{"formula": "perovskite SnCdO3", "xc": "r²SCAN", "bulk modulus B0 [GPa]": 186, "experimental value": "SnCdO3 (phase not stated): bulk modulus 185 GPa"}
{"formula": "Cu2NiSi", "sg": "P-3m1", "xc": "r²SCAN", "average volume per atom [A^3/atom]": 12.1}
{"formula": "LiP3H2", "sg": "P6_122, #178", "xc": "the study of doping limits (r²SCAN, against HSE06's band edges)", "p-type dopability limit above the valence band edge [eV]": 0.64}
{"formula": "Ac6Sb5F3", "sg": "P2/c, #13", "xc": "r²SCAN+rVV10", "magnetization M [μ_B/atom]": 0.00}
{"formula": "SiC2H3F3", "sg": "Pma2, #28", "xc": "r²SCAN+rVV10", "magnetization M [μ_B/atom]": 0.00}
{"formula": "Th2KO2Te2Cl", "sg": "P4/nmm, #129", "xc": "HSE", "calculated minimum direct band gap [eV]": 1.21, "calculated band-gap energy (incl. SOC) [eV]": 0.83}
{"formula": "(100) La4Si2PO8Cl surface", "sg": "P2_1/m, #11", "xc": "r²SCAN", "ionization energy (IE) calculated with a semilocal XC functional [eV]": 4.17, "EA (semi-local DFT) [eV]": 1.77}
{"formula": "Sr20Ge11", "sg": "Amm2", "case": "(110) surface", "xc": "r²SCAN", "remark": "perhaps lowered by a distortion", "E_surf [J m-2]": 0.62}
{"formula": "Sr3P2H4", "sg": "R-3m, #166", "xc": "r²SCAN+rVV10", "crystallographic density Dx [g/cc]": 3.07}
{"formula": "(110) MoLaN3 surface", "sg": "C2/c, #15", "xc": "r²SCAN", "ionization potential (IP) [eV]": 4.94}
{"formula": "Co2FeTiSb2", "sg": "P-4m2, #115", "xc": "r²SCAN", "calculated band gap [eV]": 0.00}
{"formula": "CrMnBaCsN4", "sg": "Pbcm, #57", "xc": "r²SCAN", "remark": "the magnetic order is undecided", "magnetization M [μ_B/atom]": 0.05}